Ra2HfO4 (space group I4/mmm, no. 139)
functional: HSE06
enthalpy of formation: -3.09 eV per atom

Ho3Rh2Ge3 (space group Cmcm, no. 63)
functional: r2SCAN+rVV10
volume: 19.4 Å^3/atom

NaAlWO5 (space group Cc, no. 9)
functional: r2SCAN
enthalpy of formation: -2.62 eV per atom

Ta3Mo3BeSn2 (space group P-62m, no. 189)
functional: r2SCAN
density: 11.74 g/cm3
E_coh: 5.68 eV per atom
DOS(EF): 0.53 per eV per atom

HgBeF4 (space group I4_1/a, no. 88)
functional: r2SCAN
theoretical energy gap: 3.30 eV

RhAsO (space group P212121)
functional: PBE
net magnetization: 0.00 μB/atom

Na2Li2CaP2 (space group R-3m, no. 166)
functional: GW (G₀W₀@r2SCAN)
theoretical energy gap: 2.43 eV

TlBa2I5 (space group I4/mcm, no. 140)
functional: r2SCAN+rVV10
net magnetization: 0.00 μB/atom